Simulation summary

At the MN15-L level, Hf₄MoSe₈Te₂ (P3m1, No. 156) shows a computed band gap of 0.00 eV. According to DFT-HSE06, Ba₄Pt₂AuZn (P-6m2, No. 187) (under biaxial strain of +1.6% in the (11-20) plane) has a computed band gap of 0.00 eV. At the DFT-HSE06 level, Ti₃Pt₂NiSi₃ (Cc, No. 9) shows a computed band gap of 1.34 eV. According to HISS, CoZn (Pmmn, No. 59) (cell parameters taken from PdZn) has a computed band gap of 0.00 eV.